Li4Zn5Si3 in P-6m2 by r2SCAN+rVV10 => hyperbolic window width ΔE 0.00 eV, metric chroma (C*) 3, color coordinate L* 82, a* -3, CIE 1976 colour parameter b* -2, smallest principal plasma frequency ħω_p 3.53 eV
orthorhombic YSb2Te in Cmcm by r2SCAN => hyperbolic window width ΔE 0.16 eV, metric chroma (C*) 3, color coordinate L* 79, a* -1, CIE 1976 colour parameter b* 2, smallest principal plasma frequency ħω_p 1.26 eV
hexagonal AlHfB4 in P6/mmm by r2SCAN => hyperbolic window width ΔE 0.00 eV, metric chroma (C*) 4, color coordinate L* 71, a* 3, CIE 1976 colour parameter b* 3, smallest principal plasma frequency ħω_p 5.62 eV
orthorhombic Al4Mg4Si3 in Immm by r2SCAN => hyperbolic window width ΔE 0.00 eV, metric chroma (C*) 6, color coordinate L* 85, a* 3, CIE 1976 colour parameter b* -6, smallest principal plasma frequency ħω_p 6.32 eV
tetragonal SnCd2Lu in P4/mmm by r2SCAN+rVV10 => hyperbolic window width ΔE 0.00 eV, metric chroma (C*) 5, color coordinate L* 87, a* -1, CIE 1976 colour parameter b* 5, smallest principal plasma frequency ħω_p 5.36 eV
tetragonal Bi4PtPd in P4/mmm by r2SCAN+rVV10 => hyperbolic window width ΔE 0.00 eV, metric chroma (C*) 6, color coordinate L* 79, a* 2, CIE 1976 colour parameter b* -6, smallest principal plasma frequency ħω_p 5.53 eV
orthorhombic CdMgCa in Amm2 by r2SCAN => hyperbolic window width ΔE 0.00 eV, metric chroma (C*) 6, color coordinate L* 89, a* 1, CIE 1976 colour parameter b* 6, smallest principal plasma frequency ħω_p 3.80 eV
orthorhombic In2Hg2Li in Immm by r2SCAN => hyperbolic window width ΔE 0.00 eV, metric chroma (C*) 1, color coordinate L* 93, a* -1, CIE 1976 colour parameter b* 0.00, smallest principal plasma frequency ħω_p 7.10 eV